Simulation summary

Compound; Case; Method; Remark; Result
amorphous InGaO_x (In/Ga = 1/5); "Ga atom (bonded to 4 O; 3.22 Å from the defect) at an O vacancy (charge +2; the missing O was bonded to 1 In and 2 Ga; nearest metals Ga at 1.9 Å, In at 2.2 Å, Ga at 2.3 Å, Ga at 3.2 Å and Ga at 3.3 Å)"; HSE06 on r²SCAN geometries; "such values missed their lab check; a learned potential made the glass"; ⁷¹Ga QCC (C_Q) -8.0 MHz
amorphous phase of In-Ga-Zn-O with 2:3:1 cation stoichiometry; Ga atom (bonded to 4 O at 1.86 to 1.91 Å), defect-free, quenched sample 8; HSE06 on r²SCAN geometries; "such values missed their lab check; a learned potential made the glass"; ⁷¹Ga QCC (C_Q) -11.6 MHz
amorphous Ga-Zn oxide (Ga:Zn = 1:1); Ga atom (bonded to 4 O at 1.85 to 1.89 Å), defect-free, quenched sample 8; HSE06 on r²SCAN geometries; "such values missed their lab check; a learned potential made the glass"; ⁷¹Ga QCC (C_Q) 8.9 MHz
amorphous Ga-Zn oxide (Ga:Zn = 1:2); "Ga atom (with a share of the trapped electrons; neighbours O at 1.83, 1.90 and 1.91 Å; nearest metal Ga at 2.48 Å; 1.43 Å from the defect) at an O vacancy (charge 0; the missing O was bonded to 3 Ga; nearest metals Ga at 1.4 Å, Ga at 1.7 Å, Ga at 2.4 Å, Zn at 3.4 Å and Zn at 3.7 Å)"; DFT-r2SCAN; "such values missed their lab check; a learned potential made the glass; includes a lasting rearrangement of the glass"; "⁷¹Ga QCC (C_Q) -25.1 MHz; quadrupolar asymmetry parameter η_Q 0.58"
Ga₂O₃ in the amorphous phase; Ga atom (bonded to 5 O at 1.88 to 1.97 Å), defect-free, quenched sample 7; HSE06 on r²SCAN geometries; "such values missed their lab check; a learned potential made the glass"; ⁷¹Ga QCC (C_Q) 13.8 MHz
amorphous GaZnO_x (Ga/Zn = 2/1); "Ga atom (bonded to 4 O; 3.14 Å from the defect) at interstitial H (charge +1; as a hydroxyl; nearest metals Ga at 2.3 Å, Ga at 2.6 Å, Ga at 2.7 Å, Ga at 3.1 Å and Ga at 3.3 Å)"; DFT-r2SCAN; "such values missed their lab check; a learned potential made the glass; includes a lasting rearrangement of the glass"; "⁷¹Ga QCC (C_Q) 16.8 MHz; quadrupolar asymmetry parameter η_Q 0.82"
amorphous In-Ga-Zn oxide (In:Ga:Zn = 3:1:1); "Ga atom (neighbours O at 1.83, 1.84, 1.92 and 2.01 Å; H at 1.79 Å; nearest metal Ga at 2.99 Å; 1.79 Å from the defect) at an O vacancy with one H 2.1 Å away (charge -1; as H on metal; the missing O was bonded to 1 In and 3 Zn; the metals nearest to the vacant site are Zn at 1.6 Å, Zn at 1.9 Å, In at 2.0 Å, Zn at 2.7 Å and Zn at 3.3 Å)"; HSE06 on r²SCAN geometries; "such values missed their lab check; a learned potential made the glass; it may ionize in a larger cell; metals trap two of the electrons, and in HSE06 such forms are almost never as stable as charge +1"; "⁷¹Ga QCC (C_Q) -26.8 MHz; quadrupolar asymmetry parameter η_Q 0.11"
amorphous Ga-Zn oxide (Ga:Zn = 5:1); "Ga atom (with a share of the trapped electrons; neighbours O at 1.87, 1.98 and 2.02 Å; nearest metal Ga at 2.55 Å; 1.49 Å from the defect) at an O vacancy (charge 0; the missing O was bonded to 3 Ga; nearest metals Ga at 1.5 Å, Ga at 1.7 Å, Ga at 2.9 Å, Ga at 3.0 Å and Zn at 3.5 Å)"; HSE06 on r²SCAN geometries; "such values missed their lab check; a learned potential made the glass"; "⁷¹Ga QCC (C_Q) -25.4 MHz; quadrupolar asymmetry parameter η_Q 0.64"
amorphous In-Ga-Zn oxide (In:Ga:Zn = 1:4:1); "Ga atom (bonded to 4 O; 3.64 Å from the defect) at an O vacancy holding one H (charge -1; as H on metal; the missing O was bonded to 1 In and 2 Ga; nearest metals In at 1.7 Å, Ga at 1.9 Å, Ga at 1.9 Å, Ga at 3.2 Å and Ga at 3.6 Å)"; DFT-r2SCAN; "such values missed their lab check; a learned potential made the glass; metals trap two of the electrons, and in HSE06 such forms are almost never as stable as charge +1"; "⁷¹Ga QCC (C_Q) -18.2 MHz; quadrupolar asymmetry parameter η_Q 0.66"
amorphous phase of In-Ga-Zn-O with 2:1:2 cation stoichiometry; Ga atom (bonded to 5 O at 1.90 to 2.00 Å), defect-free, quenched sample 6; DFT-r2SCAN; "such values missed their lab check; a learned potential made the glass"; "⁷¹Ga QCC (C_Q) 12.0 MHz; quadrupolar asymmetry parameter η_Q 0.73"
amorphous phase of In-Ga-Zn-O with 1:2:1 cation stoichiometry; Ga atom (bonded to 4 O at 1.82 to 1.93 Å) (the higher in coupling of 2 such), defect-free, quenched sample 7; DFT-r2SCAN; "such values missed their lab check; a learned potential made the glass"; "⁷¹Ga QCC (C_Q) 19.5 MHz; quadrupolar asymmetry parameter η_Q 0.74"
amorphous InGaO_x (In/Ga = 1/2); "Ga atom (bonded to 5 O; 3.49 Å from the defect) at an O vacancy holding one H (charge +1; as H on metal; the missing O was bonded to 2 In and 1 Ga; nearest metals Ga at 1.7 Å, In at 2.1 Å, In at 2.3 Å, Ga at 3.4 Å and Ga at 3.5 Å)"; DFT-r2SCAN; "such values missed their lab check; a learned potential made the glass"; "⁷¹Ga QCC (C_Q) 24.5 MHz; quadrupolar asymmetry parameter η_Q 0.64"